Simulation summary

## slab model of the tetragonal HfO2 (100) surface (P42/nmc, free-standing, 8 cation layers), indexed on a 3.6 × 3.6 × 5.2 Å cell, with 3 NH3 taken up on each face per 37 Å² cell
r2SCAN+rVV10 results
remark: not checked against measurements; some molecules are loosely bound and turn easily; sensitive to the arrangement of H
avg. bond length of NH2 bound to 1 cation (higher-E_vac face): 2.14 Å
mean net charge per NH2 from Bader analysis (bound to 1 cation, higher-vacuum-level face): -0.65 e
mean Bader charge of NH3 bound to no cations (at the face with the higher vacuum level): -0.01 e
avg. bond length of NH3 bound to 1 cation (higher-E_vac face): 2.31 Å
mean net charge per NH3 from Bader analysis (bound to 1 cation, higher-vacuum-level face): 0.05 e
mean bond distance from O to its 3 nearest-neighbor cations at the surface where the vacuum level is higher: 2.11 Å

## iridium (Ir) in Fm-3m, no. 225, substrate-free layer, 3.11 nm thick, parallel to the (111) plane, 14 atomic layers, with 7.8 O atoms/nm² adsorbed in an ordered layer on the top face, 300 K, current along [10-1]
DFT-r2SCAN results
remark: not checked against measurements
ballistic Landauer conductance per unit width at μ − EF = -0.2 eV: 57.1 G₀/nm
ballistic Landauer conductance per unit width at μ − EF = -0.1 eV: 57.0 G₀/nm
ballistic Landauer conductance per unit width at μ − EF = +0.1 eV: 56.7 G₀/nm
ballistic Landauer conductance per unit width at μ − EF = +0.2 eV: 55.7 G₀/nm

## gaseous MoMeF4, name: tetrafluoro(methyl)molybdenum
ωB97M-V//ωB97X-D3(BJ) results
proportion of Mo 4d character in the vertically ionised molecular orbital: 69 %
proportion of F 2p character in the vertically ionised molecular orbital: 23 %
proportion of the orbital losing an electron on vertical ionization that is not described by the free atoms' occupied shells: 4 %
r.m.s. radius of the orbital that loses an electron on vertical ionisation: 1.3 Å

## wurtzite GaN with 8.33% Lu on the cation sublattice, (0001) film at +2% biaxial strain, one quasi-random Ga44Lu4N48 cell, uniform polarization reversal through the layered hexagonal structure
DFT-PBEsol results
remark: the same calculation in r2SCAN+rVV10 missed its lab check; real films switch at far lower fields
intrinsic coercive field from max. dE/dP along the path, forward switching: 32.0 MV/cm
intrinsic coercive field from the maximum slope of the switching path, backward: 32.2 MV/cm

## Mn substituting for Ni at the Σ3 (112)[1-10] symmetric tilt grain boundary in CsCl-type NiAl, 4.98 solute atoms per nm²
PBEsol + Landauer transport results
remark: the same calculation in r2SCAN missed its lab check on pure metals' clean boundaries; what a magnetic solute adds depends strongly on the functional; may not be converged
added area-specific resistance vs. the undoped boundary: 0.401 fΩ m²
resistance-area product: 0.682 fΩ m²
R̄: 41.7 %
conductance per area from the Landauer formula: 0.6118 ×10¹⁵ S/m²

## alpha-Al2O3 in R-3c, vacancy of O next to interstitial H, charge -3, C1 symmetry, local vibrational mode: the 2nd highest of 3
DFT-r2SCAN results
mode kinetic energy fraction on the defect H: 0.96
angle between the c axis and the displacement of the defect H atom: 34 °

## a free-standing (011) film of 8 cation layers cut from polar orthorhombic (Pca21) ZrO2, polar axis c, 1×2 cell, with 1 × (F⁻ added on the positive face and O replaced by F on the negative face) per 76 Å² cell
r2SCAN on r2SCAN+rVV10 geometries results
remark: not checked against measurements; includes the effect of the field from its faces' net charge; it may have no barrier to the lower form; rough, as the bare film leaves this phase; only metastable
surface charge-pair formation energy E_f with respect to the clean film (per pair, HF in, H2O out, favorable if negative): -0.571 eV

## clean, distorted cubic TaN(100) surface, surface Ta atom (bonded to H and 5 N; 0.5 Å below the adsorbate-free surface's top heavy atom) beside reacted H2S (split into SH (on Ta) and H (on Ta)), coverage 0.65 per nm²
r2SCAN+rVV10 results
remark: the thin slab distorts; the surface is metastable, as it has a lower form; other products may be lower
Ta–H bond length: 1.78 Å
Ta-N bond length (min): 2.10 Å
largest bond length d(Ta–N): 2.36 Å

## one Ir atom adsorbed on O-covered TiN(111) (1 ML O at the positions of the next N plane)
r2SCAN+rVV10 results
remark: this method missed its lab check on barriers; the adatom is metastable, as it's lower once it enters or rearranges the surface; it may sink or react before it hops; an idealized termination
adatom migration barrier for hopping in the most favorable direction: 0.760 eV

## amorphous In-Ga-Zn oxide (In:Ga:Zn = 3:2:1), O atom (bonded to 1 In, 2 Ga and 1 Zn at 1.99 to 2.19 Å), defect-free, quenched sample 2
r2SCAN with semicore states results
remark: such values missed their lab check; a learned potential made the glass
¹⁷O quadrupole coupling constant (C_Q): 3.46 MHz

## gaseous ReCl5, name: rhenium pentachloride
ωB97M-V//ωB97X-D3(BJ) results
remark: the singlet is spin-contaminated, so the true gap is probably about twice this
electronic energy of the singlet state with respect to the triplet state: 0.31 eV

## AlBr2I adsorbed on Al/Sc-terminated Al3Sc(111)
rev-vdW-DF2 results
remark: some starts fell apart, so it may be short-lived
intramolecular Al–I bond length of the adsorbed species: 2.79 Å

## elementary step RuH2* + * → RuH* + H* on RuAl(100) with Al termination
harmonic transition-state theory on rev-vdW-DF2 results
remark: this method missed its lab check on barriers
log₁₀ of the forward rate constant kf (s⁻¹) at 200 °C: 2.7
log₁₀ of the forward rate constant kf (s⁻¹) at 300 °C: 4.7
log₁₀ of the forward rate constant kf (s⁻¹) at 400 °C: 6.1
common logarithm of the rate constant of the back reaction in s⁻¹ per site, at 300 °C and unit coverages: 10.8

## gaseous Si(NsBu2)⁻, triplet, anion of: (di-sec-butylamido)silicon
B2GP-PLYP-D3(BJ)//ωB97X-D3(BJ) results
remark: the singlet is spin-contaminated, so the true gap may differ much; a ground state's spin is unsure
electronic energy of the singlet state with respect to the triplet state: 0.10 eV

## the gas-phase dissociative electron attachment e⁻ + InCl3(PMe3) → InCl2(PMe3) + Cl⁻
PBE0-D3(BJ)//ωB97X-D3(BJ) results
remark: not checked against measurements
thermodynamic threshold (T = 0 K): 0.47 eV

## gaseous HfF4, name: hafnium tetrafluoride
binary-encounter-Bethe (BEB) theory on Hartree-Fock orbitals with an ωB97M-V threshold results
remark: not checked against measurements; its ionization threshold is unsure; Hartree-Fock's electronic state may differ from DFT's
electron-impact total ionization cross section (TICS) at 500 eV: 4.46 Å²
electron-impact total ionization cross section (TICS) at 1000 eV: 2.86 Å²

## product complex of the gas-phase ligand exchange Ir(hfac)(CO)2 + AlH3 → IrH(CO)2 + AlH2(hfac), singlet; hfac: hexafluoroacetylacetonate
ωB97M-V//ωB97X-D3(BJ) results
remark: not checked against measurements
H_rel (298 K, separated reactants as zero): -287.7 kJ/mol

## Ir4Si5 in P2_1/m, no. 11
rev-vdW-DF2 results
shortest Ir-Ir interatomic distance: 2.863 Å
minimum Ir-Si distance: 2.309 Å
shortest Si-Si interatomic distance: 2.617 Å

## gas-phase dissociation SiEtF → SiF + C2H5
PBE0-D3(BJ)//ωB97X-D3(BJ) results
remark: not checked against measurements
bond dissociation energy at 0 K: 2.91 eV

## beta-trisilicon tetranitride in P6_3/m, no. 176, interstitial carbon atom (C(i)), net spin 1 μB at charge -3 and 0 μB at charge -4, in a metastable form at charge -3
DFT-r2SCAN results
remark: one charge is never the lowest (negative U); the same atoms are lower as another defect; an unsure charge correction; such values missed their lab check
reorganization energy in charge state -3, from the optimized geometry of charge state -4: 1.17 eV
Huang–Rhys factor S for relaxation in charge state -3 from the geometry of charge state -4: 17
effective mode energy in charge state -3, one-dimensional -3/-4 configuration coordinate: 64 meV
reorganization energy in charge state -4, from the optimized geometry of charge state -3: 1.47 eV
Huang–Rhys factor S for relaxation in charge state -4 from the geometry of charge state -3: 17
effective mode energy in charge state -4, one-dimensional -3/-4 configuration coordinate: 80 meV

## F-terminated Si(100)-(2×1) (one F per dimer atom), etch step (*Si)2(*SiF)Si• + CH3Cl(g) → (*Si)2(*SiF)SiCl + CH3(g) (the dangling bond taking Cl from CH3Cl), 1.18 nm² cell
r2SCAN+rVV10 results
remark: its k-points omit Γ, so the gap may be too wide
highest occupied level of the slab relative to the vacuum level before reaction: -6.46 eV
slab LUMO energy vs. vacuum before the reaction step: -5.38 eV
top of the slab's occupied states relative to vacuum at the end of the step, with any evolved gas removed: -6.68 eV

## 4H-NdAlO3, stress-free
HSE06 on r2SCAN+rVV10 geometries results
remark: not checked against measurements; the 4H hexagonal cell's phonons weren't tested
energy relative to perovskite: 460.9 meV per formula unit

## gaseous VO(NH2)3⁻, doublet, anion of: triamidooxovanadium
ωB97X-D3(BJ) results
Hirshfeld charge of the vanadium atom: 0.34 e
Hirshfeld charge of the oxygen atom: -0.48 e
lowest Hirshfeld charge on a single amido ligand: -0.30 e
highest Hirshfeld charge on an NH2 ligand: -0.26 e
spin population (Hirshfeld) of the vanadium atom: 0.96
spin population (Hirshfeld) of the oxygen atom: -0.04

## gaseous HfH4, name: hafnium tetrahydride
ωB97M-V//ωB97X-D3(BJ) results
Hf 5d character of the excess-electron orbital in the relaxed anion: 91 %
Hf 6s character of the excess-electron orbital in the relaxed anion: 4 %
fraction of the relaxed anion's excess-electron orbital outside the occupied free-atom shells: 4 %
√⟨r²⟩ of the excess-electron orbital at the anion's equilibrium structure: 1.6 Å

## non-crystalline In-Zn oxide of metal composition In:Zn = 1:5, O atom (bonded to 1 In and 2 Zn; to 1 In and 3 Zn without the defect; 2.94 Å from the defect) at an O vacancy (charge 0; the missing O was bonded to 1 In and 3 Zn; nearest metals Zn at 1.6 Å, Zn at 1.7 Å, In at 2.2 Å, Zn at 2.6 Å and Zn at 3.1 Å)
DFT-r2SCAN results
remark: such values missed their lab check; a learned potential made the glass
¹⁷O quadrupole coupling constant (C_Q): 4.17 MHz
electric-field-gradient (EFG) asymmetry η: 0.40

## hydroxylated α-cristobalite SiO2(101) (4.9 OH/nm², single silanols), etch step (*O)3SiH + HF(g) + H2O(g) → (*O)2SiHF + *OH + H2O(g) (HF breaking the Si-O back bond, with H2O as the proton's relay), 1.63 nm² cell
HSE06-D3(BJ)//r2SCAN+rVV10 results
remark: not checked against measurements
ΔE_ads of the co-adsorbed reactant pair (negative if favorable): -1.29 eV
ΔE (separated reactants → separated products): 0.09 eV
ΔE_rxn (separated reactants → separated products, best site found): -0.38 eV
reaction energy before product desorption (relative to isolated reactants): -0.40 eV

## α-In2Se3-type monolayer of In2S3 in its polar form, the polar form is taken with its fourfold metal below and sixfold above, in an applied vertical field D/ε0, positive upward, atoms held fixed, steps are vacuum above minus below, without the applied field's own drop
r2SCAN+rVV10 results
remark: not checked against measurements
Δφ (D/ε0 = 2 V/nm): -102.9 mV

## zirconium monosilicide (ZrSi) in Cmcm, no. 63, native silicon interstitial (Si(i))
LAK + defect scattering theory results
remark: not checked against measurements; may not be converged with the cell's size
Δρ0,avg/c in the dilute limit: 30.5 μΩ cm per at.%

## uncovered (110) face of molybdenum, Ru atom (bonded to 7 C, and to Mo of the surface) of intact adsorbed tricarbonyl(1,3-cyclohexadiene)ruthenium, coverage 0.89 per nm²
PBEsol ΔSCF on r2SCAN+rVV10 geometries results
remark: its lab check passed, but had no case like this; its calibration, in a metal, may not carry over; less sure for a transition metal in a compound
Ru 3d5/2 BE (vs. EF, one-point calibration to experiment): 280.59 eV

## gas-phase electron-impact dissociative ionization TaCl3 + e⁻ → Cl⁺ + TaCl2 + 2e⁻
CCSD(T)//ωB97X-D3(BJ) results
remark: not checked against measurements; a ground state's spin is unsure
thermodynamic threshold (T = 0 K): 17.69 eV

## amorphous SiBCN with 8% H (modelled as Si28B24N54C8H10), reaction B-C + HF → B-F + H-C of one molecule with one B-C bond, at one 1.64 Å bond picked for a low product, with the attacked B bonded to 1 N and 2 C, and the leaving C to 2 B and 2 Si at angles of 91°, 117° and 121° to the bond
r2SCAN+rVV10 results
remark: the glass is a bond-switching model; this glass's gap and easiest reactions may be those of defects; the molecule splits at another bond first
reaction-energy zero-point correction ΔZPE (free gas and pristine glass as reference): 0.14 eV

## amorphous TiO2 with 4.1 OH per nm², butylphosphonic acid adsorbed, 1.46 nm² cell
HSE06-D3(BJ)//r2SCAN+rVV10 results
remark: not checked against measurements; one patch of a glass that a learned potential made
molecular adsorption energy (negative if bound): -2.33 eV